Calculated properties

HISS run on missing O atom with F added, near the boundary of amorphous SiO₂ on amorphous InGaZnO₄, 0.1 Å into the amorphous SiO2 from interface 2 (remark: one site in one model; the glass itself may hold the carrier; the same calculation in HSE06 missed its lab check) finished: (+1/-1) charge transition level above the VBM of amorphous InGaZnO₄ = 3.47 eV